DFT results

Q: What does RPBE ΔSCF on r²SCAN+rVV10 geometries give for a Cl atom (bonded to W; Cl-W 2.26 Å; one of 2 alike) of intact adsorbed WCl5 on (2×2)-O_fcc/Ir(111) at θ_O = 0.25 (coverage 0.98 per nm²) (remark: not checked against measurements; a bond of the surface opens)?
A: The Cl 2p3/2 binding energy plus the adsorbate-free surface's work function minus the 2p3/2 binding energy of Cl bonded to H in gaseous HCl is -3.76 eV.